Calculated properties

Q: What does LAK on r²SCAN geometries give for an O atom (bonded to 3 In and 1 Zn; 3.20 Å from the defect) at interstitial H (charge -1; as H on metal; nearest metals Zn at 1.6 Å, In at 2.0 Å, In at 3.3 Å, Ga at 3.4 Å and In at 3.6 Å) in In-Ga-Zn oxide (amorphous, 2:2:1 metal atomic ratio) (remark: such values missed their lab check; a learned potential made the glass; usually not the lowest form at this charge; includes a lasting rearrangement of the glass)?
A: The ¹⁷O quadrupolar coupling constant C_Q is -1.68 MHz.